| crystal | symmetry | case | method | remark | result |
|---|---|---|---|---|---|
| rutile titanium dioxide | - | aluminum–hydrogen defect pair (Al<sub>Ti</sub>–H<sub>i</sub>), charge -1, spin 1/2, about C1 symmetry, nucleus: O with 3 Ti at 1.87 to 2.03 Å, 2.03 Å from the atom with the most spin, the lower in isotropic coupling's size of 2 such | r2SCAN on HSE06 geometries | in a test radical the isotropic part was over 25% off the all-electron value | ¹⁷O A<sub>iso</sub> 3.57 MHz; ¹⁷O dipolar hyperfine coupling T (A∥ = a<sub>iso</sub> + 2T) -1.93 MHz |
| interfacial N-vacancy–H complex in the coherently strained Al<sub>0.25</sub>Ga<sub>0.75</sub>N/GaN(0001) heterostructure | - | 1.6 Å into the Al0.25Ga0.75N from interface 2, the N face, (000-1), of GaN against Al0.25Ga0.75N | HSE06 hybrid DFT | one site in one model; the passivant doesn't stay bonded at the defect; not checked against measurements | passivation energy ΔE<sub>pass</sub> w.r.t. molecular H<sub>2</sub> at E<sub>F</sub> − E<sub>VBM</sub> = E<sub>g</sub>/2 in GaN (< 0 if exothermic) 0.07 eV |
| the reaction Al(CH3)2Cl2* → Al(CH3)Cl2* + CH3* on Al/Cu-terminated η2-CuAl(001) (axes b < c < a) | - | - | optB88-vdW//rev-vdW-DF2 | this method puts whole depositions too far uphill | reaction energy E<sub>rxn</sub>, non-interacting separate adsorbates -0.50 eV |
| substitutional Mg at the Si site 3.8 Å below the Co/Si-terminated CoSi<sub>2</sub>(110) surface | - | - | r2SCAN+rVV10 on rescaled rev-vdW-DF2 geometries | the same calculation in rev-vdW-DF2 missed its lab check on pure metals | E<sub>f</sub>(Mg_Si) with respect to solid Mg and Si 1.45 eV |
| Ta-doped Σ7 (111) twist grain boundary in fcc Cu | - | dopant on Cu site, 0.86 dopant atoms/nm² | r2SCAN + Landauer transport | this method missed its lab check on pure metals' clean boundaries; the solute changed the boundary's structure; may not be converged | change in specific resistance relative to the clean grain boundary 0.116 fΩ m²; specific resistance 0.220 fΩ m²; mean reflection coefficient for electrons 19.7 %; ballistic Landauer conductance per unit area 0.8966 ×10¹⁵ S/m² |
| HfO2 | Pca21 | Sc on Hf's site next to Si on Hf's site, in its lowest form at each charge | HSE06 hybrid DFT | not checked against measurements | lowest principal value of the defect elastic dipole, q = -1, Fermi energy at the valence-band maximum (expansion positive) -15.7 eV; P<sub>2</sub> (principal elastic dipole components ordered P<sub>1</sub> ≤ P<sub>2</sub> ≤ P<sub>3</sub>, positive = expansive), q = -1, E<sub>F</sub> = E<sub>VBM</sub> 1.7 eV; largest principal value of the elastic dipole tensor in charge state -1 with the Fermi level at the VBM (positive for lattice expansion) 7.6 eV |
| cubic yttrium oxide | Ia-3 | scandium substituting for yttrium, Y site in a shell of 6 O, mean radius 2.28 Å, charge states 0 and -1 with net moments of 0 μB and 1 μB respectively | HSE06 + one-dimensional multiphonon theory | from an extrapolated curve; such values missed their lab check badly, and real capture can be far faster | σ<sub>n</sub> (direct multiphonon, 300 K, q = 0) 3.1e-17 cm²; σ<sub>n</sub> (direct multiphonon, 150 K, q = 0) 4.4e-19 cm²; σ<sub>n</sub> (direct multiphonon, 450 K, q = 0) 2.1e-16 cm²; C<sub>n</sub> (300 K, direct multiphonon capture, defect charge q = 0 before capture) 5e-10 cm³/s; apparent activation energy for thermally activated electron capture, from σ<sub>n</sub>(T) near 300 K, capture at charge 0 0.14 eV |
| Ge segregant at the coincidence interface between Mo(110) and β-Si<sub>3</sub>N<sub>4</sub>(0001) | - | 1 solute per 1.05 nm², 15:2 surface unit cell match, twist angle 19.5°, Si<sub>3</sub>N<sub>4</sub> strain 3.6% and 1.5% | RPBE | the same calculation in r2SCAN missed its lab check; an idealized interface, with no sites tried inside the Si3N4; the fracture surfaces are metastable | change in Griffith work of interfacial separation per solute atom (Rice-Wang, negative if embrittling), solute on the molybdenum fracture surface -0.73 eV |
| O vacancy near the interface of orthorhombic HfO<sub>2</sub>(100) on amorphous Al<sub>2</sub>O<sub>3</sub> | - | site 5.8 Å deep in the orthorhombic HfO<sub>2</sub> layer from interface 2, bound to 3 Hf atoms | TASK | one site in one model; the same calculation in HSE06 missed its lab check | E(+2/+1) − E<sub>v</sub>, orthorhombic HfO<sub>2</sub> 3.25 eV; E(+1/0) − E<sub>v</sub>, orthorhombic HfO<sub>2</sub> 3.77 eV; E(0/-2) − E<sub>v</sub>, orthorhombic HfO<sub>2</sub> 5.02 eV |
| bare rutile SnO<sub>2</sub>(110) | - | ordered monolayer of the carboxylic acid C12H24O3 (R-COOH → RCOO* + H*, R = 11-hydroxyundecyl, H* on a surface anion), coverage 2.33 molecules nm⁻², 1 per surface cell | BEEF-vdW on rev-vdW-DF2 geometries | this kind of calculation missed its lab check; sensitive to the slab's thickness; such changes were mostly too negative | work function change upon coating (vacuum level shift, no band bending) -1.72 eV |
| gaseous NCO | - | name: the neutral radical of the isocyanato ligand | binary-encounter-Bethe (BEB) theory on G0W0 levels//ωB97X-D3(BJ) | not checked against measurements | position of the maximum in the electron ionisation cross-section 94 eV |
| tetragonal SrTiO3 | I4/mcm | Co on Ti's site, net spin 3 μB at charge 0 and 4 μB at charge -1, in a metastable form at charge 0 | HISS | depends on the cell's size; may include a distortion of the host itself | mass-weighted displacement ΔQ between charge states 0 and -1 3.28 amu^½ Å; largest atom displacement on changing charge state, 0/-1 0.23 Å |
| rearranged form of amorphous Si3N4 with NH2 and NH, then modified (added HF: 6.9 per nm²) | - | recoil ejection of SiF2(NH2)(NH3) from the surface, kick along the outward normal to the group fragment of 1 Si, 2 F, 2 N and 5 H as a whole, which has 1 Si-N bond to the surface and whose Si lies 1.24 Å below the highest atom, 1.16 nm² cell at 0 K, one trajectory after a recoil of 7.98 eV | r2SCAN molecular dynamics | may be off, as the trajectory didn't conserve energy well; a learned potential made the glass | rise in potential energy 13.3 fs into the simulation 1.16 eV; rise in potential energy 29.8 fs into the simulation 2.63 eV; rise in potential energy 49.3 fs into the simulation 4.10 eV; rise in potential energy 79.3 fs into the simulation 5.35 eV; rise in potential energy 147.06 fs into the simulation 5.02 eV; rise in potential energy 243.02 fs into the simulation 5.22 eV |
| C-for-O substitution with H introduced near the bixbyite In<sub>2</sub>O<sub>3</sub>(001)/amorphous Al<sub>2</sub>O<sub>3</sub> heterointerface | - | depth into In<sub>2</sub>O<sub>3</sub> (bixbyite) from interface 1: 6.2 Å | TASK | one site in one model; a metastable level in HSE06; includes a wider rearrangement of the stack; the same calculation in HSE06 missed its lab check | ε(+3/+2) relative to the valence band maximum of bixbyite In<sub>2</sub>O<sub>3</sub> 1.65 eV |
| surface reaction SiFCH<sub>3</sub>* → CH<sub>3</sub>* + SiF* on the Si termination of HfSi(210) indexed with b < c < a | - | - | RPBE//rev-vdW-DF2 | not checked against measurements | reaction energy E<sub>rxn</sub>, non-interacting separate adsorbates 1.21 eV |
| Ir<sub>36</sub>Ta<sub>24</sub>N<sub>40</sub> (amorphous) | - | quenched from the melt | r2SCAN on PBEsol geometries | some light atoms bonded to each other; its elements have begun to separate, so it may depend on the cell's size; not fully relaxed; a learned potential made the glass | Ir share of the Fermi-level PDOS (approx.) 76 %; Ta share of the Fermi-level PDOS (approx.) 15 %; N share of the Fermi-level PDOS (approx.) 9 % |